Relaxed structures from a DFT study of these cases:
- an N vacancy with added 2 H near the interface of Si3N4 on Si(001)
- an N vacancy near the interface of Si3N4 on Si(001)

They can include metastable forms and reference structures, such as a clean host or a free molecule. Learned potentials proposed many of the starting structures, and made any amorphous part.

A periodic cell (H20N71Si163, net moment 1 μB), relaxed in r2SCAN:
254
Lattice="11.5491 0 0 0 11.5491 0 0.5542 0.4135 28.1478" pbc="T T T"
N 6.862 3.506 0.026
N 11.401 5.044 0.061
Si 6.588 8.913 0.077
H 0.084 6.016 0.227
N 6.61 10.594 0.199
N 4.033 3.949 0.459
N 4.172 0.173 0.611
Si 9.745 0.444 0.83
Si 9.936 4.548 0.964
Si 9.737 8.447 0.982
Si 2.473 3.477 1.145
Si 5.637 3.785 1.208
Si 2.819 7.725 1.333
Si 2.555 11.511 1.265
Si 5.66 11.381 1.453
Si 5.213 7.816 1.565
Si 9.988 2.369 2.223
Si 2.122 5.668 2.346
Si 9.777 6.372 2.375
Si 5.885 5.788 2.514
Si 9.637 10.188 2.494
Si 5.995 1.908 2.579
Si 2.162 9.63 2.593
Si 2.277 1.816 2.706
Si 5.718 9.65 2.963
Si 8.043 2.164 3.721
Si 0.185 6.051 3.706
Si 0.212 2.151 3.796
Si 7.876 6.045 3.77
Si 0.099 9.877 3.78
Si 3.964 5.765 3.89
Si 7.831 9.841 3.966
Si 4.151 1.932 4.06
Si 3.835 9.727 4.238
Si 0.185 4.11 5.117
Si 7.931 4.078 5.117
Si 0.164 7.921 5.148
Si 0.166 0.225 5.197
Si 7.894 0.272 5.224
Si 7.855 7.878 5.246
Si 4.045 3.927 5.307
Si 3.945 7.691 5.325
Si 4.002 0.124 5.497
Si 9.827 4.064 6.518
Si 9.808 0.186 6.601
Si 2.062 4.035 6.568
Si 6.02 4.037 6.559
Si 2.018 7.844 6.616
Si 5.928 7.839 6.599
Si 9.808 7.859 6.558
Si 2.01 0.207 6.691
Si 6.011 0.192 6.683
Si 9.807 2.158 7.915
Si 9.809 5.953 7.939
Si 9.801 9.774 7.947
Si 2.034 2.159 7.987
Si 5.972 2.154 7.977
Si 2.05 5.936 7.963
Si 5.964 5.936 7.959
Si 2.063 9.77 7.97
Si 5.967 9.76 7.969
Si 4.003 2.166 9.292
Si 7.903 2.163 9.312
Si 11.68 2.163 9.346
Si 11.706 5.942 9.336
Si 4.003 5.967 9.284
Si 7.882 5.959 9.31
Si 7.878 9.749 9.333
Si 4.013 9.784 9.3
Si 11.712 9.753 9.344
Si 4.008 0.196 10.588
Si 7.882 0.196 10.591
Si 11.71 0.185 10.613
Si 3.99 4.083 10.677
Si 7.871 4.08 10.71
Si 11.708 4.075 10.737
Si 7.863 7.832 10.734
Si 11.718 7.83 10.741
Si 4.006 7.859 10.694
Si 2.092 0.224 11.947
Si 5.941 0.239 11.91
Si 9.792 11.684 11.946
Si 5.905 4.105 12.036
Si 2.101 4.1 12.091
Si 9.789 4.092 12.081
Si 5.908 7.846 12.093
Si 9.787 7.801 12.1
Si 2.108 7.85 12.115
Si 9.805 2.073 13.236
Si 2.132 2.124 13.344
Si 5.872 2.144 13.297
Si 9.783 9.779 13.34
Si 2.061 9.879 13.32
Si 5.967 9.889 13.267
Si 5.867 5.934 13.553
Si 9.789 5.938 13.585
Si 2.127 5.953 13.595
Si 7.856 2.032 14.489
Si 11.71 2.049 14.581
Si 4.035 10.055 14.557
Si 7.853 9.757 14.667
Si 11.69 9.809 14.699
Si 4.014 2.228 14.774
Si 7.797 5.864 14.909
Si 11.746 5.952 14.979
Si 4.009 5.957 15.109
Si 7.84 11.748 15.898
Si 7.862 3.746 16.033
Si 4.094 8.26 15.962
Si 11.623 11.754 16.009
Si 3.998 0.32 16.108
Si 11.687 3.816 16.086
Si 7.757 7.886 16.138
Si 11.815 8.013 16.23
Si 3.984 3.84 16.558
H 9.582 9.81 17.14
Si 9.662 0.697 17.277
Si 9.768 3.172 17.28
Si 9.724 8.322 17.306
Si 1.976 0.284 17.382
Si 5.893 8.585 17.435
Si 2.322 8.75 17.372
Si 6.018 11.753 17.359
Si 6.184 3.219 17.602
Si 1.784 3.347 17.709
N 6.077 10.185 18.145
N 2.095 10.305 18.252
N 6.271 1.585 18.458
N 1.618 1.68 18.464
N 2.727 7.541 18.546
N 5.636 7.48 18.745
N 6.685 4.448 18.798
H 6.37 6.785 18.848
H 6.826 10.141 18.848
N 9.765 4.01 18.881
N 1.292 4.564 18.913
H 11.553 7.263 18.916
N 3.943 5.239 19.296
Si 4.145 6.946 19.378
N 11.133 9.92 19.427
Si 9.896 11.171 19.392
Si 8.177 4.153 19.65
Si 1.327 7.418 19.551
Si 9.85 8.718 19.616
Si 11.304 4.264 19.749
Si 1.242 10.198 19.792
H 4.835 2.998 19.936
Si 5.313 4.385 19.906
Si 0.779 1.389 20.029
Si 6.921 1.282 20.129
N 8.764 10.056 20.121
N 10.667 0.878 20.208
Si 2.446 4.967 20.197
H 10.07 1.672 20.401
N 7.627 2.772 20.633
N 0.481 2.939 20.627
N 1.626 8.796 20.582
N 1.72 6.386 20.801
N 1.605 11.58 20.807
H 4.055 10.257 20.877
N 9.335 7.772 20.999
H 6.181 8.764 20.966
N 8.376 5.106 21.089
N 4.146 7.205 21.162
N 10.945 5.069 21.272
N 5.724 5.074 21.433
H 6.582 5.616 21.448
N 6.015 0.636 21.532
Si 2.577 7.757 21.531
Si 8.381 9.224 21.609
N 3.093 4.382 21.709
Si 9.614 6.169 21.691
N 6.651 9.256 21.726
H 5.318 3.101 21.875
N 4.028 10.412 21.887
Si 11.243 3.477 22.027
Si 8.27 3.635 21.987
Si 4.306 5.696 22.121
Si 2.696 11.501 22.212
N 3.265 1.588 22.308
N 9.748 2.773 22.329
Si 5.734 10.595 22.311
Si 5.006 1.802 22.366
H 11.619 8.751 22.486
Si 2.554 3.109 22.765
H 11.056 11.53 22.82
N 11.336 7.965 23.061
N 2.437 8.09 23.122
N 0.855 3.02 23.172
N 8.995 9.538 23.246
N 9.311 6.417 23.428
N 7.982 3.82 23.698
N 4.273 5.905 23.844
Si 9.847 8.082 23.841
N 2.137 10.86 23.804
N 10.923 11.511 23.831
N 8.244 0.93 23.906
Si 9.101 2.414 23.877
Si 1.139 7.426 23.938
N 5.448 1.885 24.027
N 6.122 10.771 24.029
N 1.405 5.779 24.05
H 4.465 7.938 24.198
Si 9.263 11.07 24.212
N 3.133 3.503 24.321
Si 2.694 9.259 24.319
H 0.644 5.261 24.481
Si 8.406 5.33 24.481
Si 6.64 0.805 24.565
Si 2.87 5.179 24.698
N 4.322 8.81 24.697
Si 12.019 2.747 24.806
Si 0.836 11.543 24.786
N 7.057 6.298 24.887
N 10.304 2.537 25.013
Si 5.51 5.634 24.999
Si 4.47 2.771 25.132
N 1.432 8.431 25.333
Si 5.582 9.741 25.308
N 1.311 1.498 25.544
N 10.125 8.387 25.565
N 5.245 4.142 25.794
N 11.967 4.095 25.864
N 8.843 10.818 25.893
N 9.123 4.874 26.007
Si 10.331 3.723 26.218
N 11.932 10.711 26.16
N 6.611 0.951 26.288
N 7.001 8.824 26.305
Si 11.691 9.033 26.27
N 3.929 1.746 26.402
N 2.829 5.321 26.445
Si 6.776 7.062 26.447
Si 8.842 9.2 26.373
N 5.191 6.526 26.546
N 4.753 10.565 26.527
Si 5.037 0.612 27.044
Si 2.299 1.725 26.977
H 4.027 10.025 26.98
Si 1.423 4.588 27.132
Si 4.447 5.072 27.061
Si 8.04 11.899 27.105
H 10.292 3.233 27.595
Si 8.587 5.056 27.677
N 7.786 6.552 27.694
Si 12.016 11.066 27.843
N 9.068 1.32 27.935
N 2.036 3.202 27.947
H 2.998 8.328 28.049
N 11.62 9.239 28.037
N 2.043 11.887 28.022
H 7.757 2.952 28.133
H 8.385 7.277 28.081
N 8.865 8.954 28.077

A periodic cell (H20N71Si163, net moment 1 μB), relaxed in r2SCAN:
254
Lattice="11.5491 0 0 0 11.5491 0 0.5542 0.4135 28.1478" pbc="T T T"
N 6.863 3.506 0.027
N 11.4 5.043 0.06
Si 6.588 8.912 0.076
H 0.086 6.014 0.229
N 6.611 10.593 0.2
N 4.033 3.949 0.459
N 4.172 0.172 0.611
Si 9.745 0.445 0.829
Si 9.936 4.548 0.964
Si 9.737 8.447 0.982
Si 2.473 3.477 1.145
Si 5.638 3.785 1.207
Si 2.819 7.726 1.334
Si 2.555 11.511 1.265
Si 5.661 11.381 1.453
Si 5.214 7.816 1.565
Si 9.988 2.369 2.223
Si 2.123 5.668 2.346
Si 9.777 6.372 2.375
Si 5.886 5.789 2.514
Si 9.638 10.188 2.493
Si 5.995 1.908 2.579
Si 2.162 9.631 2.593
Si 2.277 1.816 2.706
Si 5.718 9.651 2.964
Si 8.043 2.165 3.721
Si 0.185 6.052 3.706
Si 0.212 2.152 3.796
Si 7.876 6.045 3.77
Si 0.099 9.878 3.78
Si 3.964 5.766 3.89
Si 7.831 9.842 3.966
Si 4.151 1.933 4.06
Si 3.835 9.728 4.238
Si 0.185 4.111 5.117
Si 7.931 4.079 5.117
Si 0.164 7.922 5.148
Si 0.165 0.226 5.197
Si 7.894 0.274 5.224
Si 7.855 7.88 5.246
Si 4.045 3.928 5.307
Si 3.945 7.692 5.325
Si 4.002 0.125 5.497
Si 9.827 4.065 6.518
Si 9.807 0.187 6.6
Si 2.062 4.037 6.568
Si 6.019 4.038 6.56
Si 2.017 7.846 6.616
Si 5.928 7.84 6.599
Si 9.807 7.86 6.558
Si 2.01 0.208 6.691
Si 6.011 0.193 6.683
Si 9.806 2.159 7.915
Si 9.809 5.954 7.939
Si 9.8 9.775 7.947
Si 2.033 2.16 7.987
Si 5.971 2.155 7.977
Si 2.049 5.937 7.963
Si 5.963 5.938 7.959
Si 2.063 9.771 7.97
Si 5.966 9.762 7.969
Si 4.002 2.167 9.292
Si 7.902 2.164 9.312
Si 11.68 2.164 9.346
Si 11.706 5.944 9.336
Si 4.003 5.968 9.284
Si 7.881 5.961 9.31
Si 4.013 9.785 9.3
Si 7.877 9.75 9.333
Si 11.711 9.754 9.344
Si 4.007 0.198 10.588
Si 7.881 0.197 10.591
Si 11.71 0.186 10.613
Si 3.989 4.084 10.677
Si 7.871 4.082 10.71
Si 11.708 4.076 10.737
Si 7.863 7.833 10.734
Si 11.718 7.832 10.741
Si 4.005 7.86 10.694
Si 2.092 0.225 11.948
Si 5.94 0.24 11.91
Si 9.791 11.685 11.946
Si 5.904 4.106 12.036
Si 2.1 4.101 12.092
Si 9.789 4.093 12.081
Si 5.907 7.847 12.094
Si 9.787 7.802 12.1
Si 2.108 7.851 12.116
Si 9.805 2.074 13.236
Si 2.132 2.125 13.344
Si 5.871 2.145 13.297
Si 9.782 9.78 13.339
Si 2.061 9.879 13.32
Si 5.966 9.89 13.267
Si 5.866 5.935 13.553
Si 9.789 5.939 13.585
Si 2.126 5.954 13.596
Si 7.856 2.033 14.488
Si 11.709 2.049 14.581
Si 4.035 10.055 14.557
Si 7.853 9.758 14.666
Si 11.69 9.809 14.699
Si 4.014 2.228 14.774
Si 7.797 5.865 14.909
Si 11.746 5.952 14.98
Si 4.009 5.957 15.109
Si 7.84 11.748 15.898
Si 7.862 3.747 16.033
Si 4.093 8.26 15.962
Si 11.623 11.754 16.009
Si 3.998 0.32 16.109
Si 11.687 3.817 16.086
Si 7.757 7.886 16.138
Si 11.814 8.014 16.23
Si 3.985 3.84 16.558
H 9.58 9.81 17.143
Si 9.661 0.696 17.278
Si 9.768 3.172 17.28
Si 9.723 8.322 17.306
Si 1.976 0.284 17.383
Si 5.892 8.585 17.435
Si 2.321 8.749 17.372
Si 6.018 11.752 17.359
Si 6.184 3.218 17.601
Si 1.784 3.347 17.709
N 6.077 10.184 18.144
N 2.095 10.304 18.252
N 6.272 1.584 18.458
N 1.618 1.679 18.464
N 2.727 7.54 18.546
N 5.635 7.48 18.745
N 6.685 4.447 18.798
H 6.825 10.141 18.848
N 9.765 4.01 18.881
N 1.292 4.563 18.913
H 6.371 6.787 18.852
H 11.552 7.262 18.917
N 3.943 5.238 19.296
Si 4.145 6.945 19.378
N 11.133 9.919 19.427
Si 9.896 11.17 19.393
Si 1.327 7.417 19.55
Si 9.851 8.717 19.617
Si 8.176 4.152 19.65
Si 11.304 4.264 19.749
Si 1.241 10.197 19.793
H 4.835 2.997 19.937
Si 5.313 4.384 19.905
Si 0.779 1.388 20.029
Si 6.922 1.281 20.13
N 8.765 10.055 20.122
N 10.667 0.877 20.209
Si 2.446 4.966 20.197
H 10.07 1.671 20.401
N 7.627 2.772 20.634
N 0.481 2.938 20.627
N 1.626 8.795 20.582
N 1.72 6.385 20.801
N 1.606 11.579 20.807
H 4.055 10.257 20.877
N 9.335 7.771 20.999
H 6.182 8.762 20.966
N 8.377 5.105 21.09
N 4.147 7.204 21.162
N 10.945 5.068 21.272
N 5.725 5.072 21.432
H 6.581 5.617 21.445
N 6.015 0.635 21.532
Si 2.578 7.756 21.531
Si 8.382 9.222 21.609
N 3.093 4.38 21.709
Si 9.615 6.168 21.691
N 6.652 9.255 21.726
H 5.319 3.101 21.875
N 4.029 10.412 21.887
Si 11.243 3.476 22.027
Si 8.27 3.634 21.988
Si 4.306 5.695 22.12
Si 2.697 11.5 22.212
N 3.266 1.587 22.308
N 9.748 2.772 22.329
Si 5.734 10.594 22.311
Si 5.007 1.802 22.367
H 11.62 8.75 22.487
Si 2.554 3.107 22.764
H 11.056 11.529 22.82
N 11.336 7.964 23.06
N 2.438 8.089 23.121
N 0.855 3.018 23.172
N 8.995 9.537 23.246
N 9.312 6.416 23.428
N 7.982 3.818 23.698
N 4.274 5.904 23.843
Si 9.848 8.081 23.841
N 2.137 10.859 23.803
N 10.923 11.51 23.83
N 8.245 0.929 23.906
Si 9.101 2.412 23.877
Si 1.139 7.425 23.937
N 5.449 1.883 24.028
N 1.405 5.778 24.049
N 6.123 10.77 24.029
H 4.466 7.936 24.199
Si 9.264 11.069 24.212
N 3.133 3.502 24.321
Si 2.695 9.258 24.319
H 0.644 5.26 24.479
Si 8.406 5.329 24.481
Si 6.641 0.804 24.565
Si 2.87 5.178 24.698
N 4.323 8.809 24.696
Si 12.02 2.746 24.806
Si 0.836 11.542 24.786
N 7.058 6.297 24.887
N 10.305 2.535 25.013
Si 5.51 5.633 24.998
Si 4.47 2.77 25.133
N 1.433 8.43 25.332
Si 5.582 9.739 25.307
N 1.312 1.496 25.544
N 10.126 8.386 25.565
N 5.245 4.141 25.794
N 11.968 4.094 25.864
N 8.844 10.817 25.893
N 9.124 4.872 26.007
Si 10.332 3.722 26.218
N 11.932 10.71 26.16
N 6.612 0.95 26.288
N 7.002 8.823 26.304
Si 11.692 9.032 26.269
N 3.929 1.745 26.402
N 2.829 5.32 26.445
Si 6.776 7.061 26.447
Si 8.843 9.199 26.373
N 5.191 6.526 26.545
N 4.754 10.564 26.528
Si 5.037 0.61 27.044
Si 2.299 1.724 26.977
H 4.028 10.024 26.981
Si 1.423 4.588 27.132
Si 4.448 5.071 27.06
Si 8.04 11.898 27.105
H 10.295 3.232 27.595
Si 8.589 5.055 27.677
N 7.787 6.551 27.694
Si 12.016 11.065 27.843
N 9.069 1.32 27.934
N 2.036 3.201 27.947
H 3.001 8.329 28.049
N 11.621 9.238 28.037
N 2.044 11.886 28.022
H 7.759 2.952 28.134
H 8.386 7.277 28.08
N 8.865 8.953 28.077

A periodic cell (H20N71Si163, net moment 1 μB), relaxed in r2SCAN:
254
Lattice="11.5491 0 0 0 11.5491 0 0.5542 0.4135 28.1478" pbc="T T T"
N 6.838 3.523 0.015
N 11.368 5.059 0.065
Si 6.581 8.924 0.088
N 6.596 10.601 0.2
H 0.078 6.017 0.266
N 4.012 3.963 0.475
N 4.156 0.144 0.616
Si 9.736 0.442 0.84
Si 9.911 4.559 0.981
Si 9.725 8.444 0.98
Si 2.452 3.485 1.165
Si 5.623 3.793 1.215
Si 2.811 7.728 1.335
Si 2.537 11.503 1.277
Si 5.647 11.381 1.465
Si 5.204 7.815 1.566
Si 9.979 2.372 2.226
Si 2.11 5.674 2.356
Si 9.761 6.381 2.386
Si 5.879 5.791 2.522
Si 9.632 10.184 2.493
Si 5.985 1.911 2.579
Si 2.151 9.624 2.602
Si 2.267 1.813 2.71
Si 5.715 9.646 2.967
Si 8.034 2.161 3.718
Si 0.174 6.053 3.713
Si 0.204 2.151 3.798
Si 7.867 6.044 3.78
Si 0.092 9.873 3.785
Si 3.957 5.766 3.895
Si 7.829 9.835 3.966
Si 4.144 1.932 4.06
Si 3.831 9.721 4.24
Si 0.184 4.108 5.12
Si 7.93 4.072 5.12
Si 0.162 0.223 5.199
Si 7.893 0.27 5.222
Si 0.161 7.919 5.157
Si 4.043 3.925 5.31
Si 3.941 7.688 5.334
Si 7.853 7.877 5.253
Si 4.002 0.121 5.494
Si 9.829 4.057 6.519
Si 9.806 0.181 6.599
Si 2.062 4.03 6.572
Si 6.021 4.033 6.561
Si 2.015 7.838 6.624
Si 5.928 7.835 6.604
Si 9.807 7.854 6.563
Si 2.011 0.2 6.688
Si 6.012 0.188 6.68
Si 9.814 2.15 7.912
Si 9.812 5.945 7.938
Si 9.802 9.771 7.944
Si 5.978 2.147 7.975
Si 2.042 2.15 7.985
Si 2.053 5.929 7.967
Si 5.969 5.93 7.96
Si 2.066 9.767 7.97
Si 5.97 9.758 7.966
Si 4.012 2.155 9.291
Si 7.913 2.154 9.309
Si 11.689 2.151 9.345
Si 11.709 5.934 9.338
Si 4.011 5.958 9.283
Si 7.889 5.951 9.31
Si 7.882 9.743 9.33
Si 11.714 9.749 9.34
Si 4.018 9.776 9.298
Si 4.021 0.185 10.588
Si 7.895 0.186 10.591
Si 11.722 0.175 10.617
Si 4.004 4.072 10.674
Si 7.886 4.068 10.709
Si 11.72 4.063 10.736
Si 4.015 7.85 10.69
Si 7.873 7.827 10.732
Si 11.724 7.827 10.735
Si 2.109 0.208 11.947
Si 5.956 0.225 11.906
Si 9.804 11.673 11.949
Si 5.922 4.093 12.028
Si 2.115 4.089 12.083
Si 9.803 4.08 12.08
Si 2.115 7.839 12.1
Si 5.92 7.835 12.084
Si 9.798 7.798 12.096
Si 9.822 2.06 13.241
Si 2.156 2.112 13.334
Si 5.887 2.134 13.288
Si 9.8 9.771 13.348
Si 2.078 9.857 13.313
Si 5.984 9.873 13.259
Si 5.886 5.922 13.539
Si 2.139 5.948 13.579
Si 9.814 5.934 13.573
Si 7.868 2.021 14.489
Si 4.053 10.025 14.548
Si 11.739 2.033 14.574
Si 7.863 9.752 14.668
Si 11.721 9.788 14.704
Si 4.036 2.207 14.77
Si 7.819 5.872 14.894
Si 11.768 5.944 14.975
Si 4.027 5.951 15.088
Si 7.833 11.74 15.906
Si 7.902 3.757 16.013
Si 4.135 8.233 15.96
Si 11.667 11.736 16.004
Si 4.01 0.287 16.09
Si 11.734 3.806 16.073
Si 7.776 7.884 16.139
Si 11.856 7.992 16.241
Si 4.005 3.848 16.52
Si 9.687 0.684 17.227
Si 9.814 3.147 17.238
H 9.609 9.8 17.163
Si 9.752 8.305 17.294
Si 2.379 8.701 17.383
Si 6.002 11.722 17.36
Si 2.018 11.8 17.384
Si 6.188 3.263 17.528
Si 5.917 8.556 17.452
Si 1.834 3.329 17.69
N 6.08 10.163 18.177
N 2.146 10.268 18.266
N 6.181 1.605 18.42
N 1.69 1.667 18.476
N 2.799 7.453 18.544
N 5.68 7.406 18.745
N 6.742 4.4 18.834
H 6.431 6.727 18.826
H 6.863 10.143 18.842
N 9.83 3.974 18.87
N 1.344 4.535 18.914
H 11.606 7.214 18.906
Si 9.973 11.152 19.314
N 4.018 5.089 19.359
Si 4.207 6.833 19.382
N 11.171 9.891 19.439
Si 1.385 7.36 19.532
Si 8.272 4.182 19.599
Si 9.852 8.725 19.595
Si 11.362 4.267 19.747
Si 1.28 10.158 19.789
H 10.175 1.763 19.946
Si 0.83 1.387 20.017
Si 5.387 4.23 19.997
N 10.7 0.913 20.103
Si 6.072 1.936 20.132
N 8.791 10.11 20.083
Si 2.48 4.899 20.22
N 7.712 2.678 20.628
N 0.503 2.936 20.647
N 1.684 8.746 20.559
H 8.364 1.899 20.736
N 1.765 6.335 20.798
H 6.223 8.941 20.829
N 1.591 11.554 20.813
H 4 10.252 20.87
N 8.392 5.126 21.041
N 9.316 7.806 20.985
N 4.191 7.118 21.171
N 10.949 5.082 21.256
H 6.498 5.729 21.394
N 5.844 0.786 21.472
N 5.796 5.005 21.515
Si 2.62 7.704 21.525
Si 8.39 9.29 21.576
N 6.654 9.382 21.643
N 3.1 4.33 21.745
Si 9.625 6.206 21.677
N 4.003 10.423 21.878
Si 11.219 3.485 22.022
Si 8.237 3.743 22.025
H 5.167 3.163 22.062
Si 4.323 5.629 22.152
Si 2.652 11.481 22.231
N 9.697 2.828 22.318
Si 5.698 10.673 22.259
N 3.172 1.578 22.381
H 11.617 8.726 22.444
Si 4.881 1.833 22.487
Si 2.49 3.11 22.823
H 11.053 11.528 22.823
N 11.319 7.954 23.03
N 2.433 8.072 23.107
N 0.797 3.041 23.2
N 8.988 9.57 23.221
N 9.281 6.44 23.408
N 7.945 3.861 23.715
Si 9.834 8.108 23.821
N 2.104 10.839 23.808
N 10.905 11.541 23.831
N 8.213 0.957 23.884
Si 9.066 2.443 23.874
N 4.254 5.885 23.86
Si 1.123 7.418 23.918
N 6.097 10.808 23.982
N 5.407 1.888 24.097
N 1.383 5.772 24.054
H 4.472 7.951 24.161
Si 9.245 11.097 24.206
Si 2.679 9.241 24.312
N 3.092 3.503 24.368
H 0.624 5.263 24.502
Si 8.383 5.376 24.496
Si 6.623 0.818 24.583
Si 2.844 5.186 24.727
N 4.318 8.816 24.668
Si 11.975 2.749 24.834
Si 0.817 11.545 24.797
N 7.026 6.326 24.888
N 10.257 2.559 25.019
Si 5.487 5.643 25.023
Si 4.434 2.789 25.195
N 1.411 8.423 25.312
Si 5.57 9.76 25.273
N 10.106 8.405 25.54
N 1.283 1.5 25.555
N 5.219 4.16 25.827
N 11.936 4.098 25.885
N 8.821 10.836 25.876
N 9.105 4.915 26.007
Si 10.292 3.748 26.228
N 11.916 10.704 26.161
N 6.598 0.954 26.299
N 6.987 8.847 26.277
Si 11.677 9.027 26.265
N 3.902 1.752 26.443
Si 8.822 9.215 26.359
N 2.8 5.341 26.468
Si 6.748 7.093 26.451
N 4.728 10.579 26.488
N 5.165 6.549 26.553
Si 2.267 1.728 27.004
H 4.025 10.019 26.954
Si 5.018 0.607 27.057
Si 4.42 5.1 27.089
Si 8.029 11.906 27.115
Si 1.394 4.597 27.154
H 10.221 3.242 27.594
Si 8.565 5.08 27.689
N 7.762 6.576 27.69
N 9.068 1.321 27.933
Si 11.998 11.055 27.85
N 2.01 3.209 27.959
N 11.609 9.224 28.028
N 2.022 11.881 28.031
H 7.738 2.972 28.125
H 8.364 7.297 28.079
H 2.988 8.332 28.051
N 8.856 8.969 28.06
